Crystal; Symmetry; Case; Functional; Electron affinity [eV]
SnGe; P3m1, trigonal; (112̄0) slab, slab thickness 4.3 Å, H-passivated; LDA; 3.66
sodium azide; C2/m, monoclinic; (100) slab, 17.7 Å slab; optB86b-vdW; 1.62